Computed values

When CuNi₂La [R3m] is calculated with r2SCAN, the electrons per atom (filled shells, Cu 3d) is 9.7 and the band centre from the Fermi level (filled shells, Cu 3d) is -3.46 eV.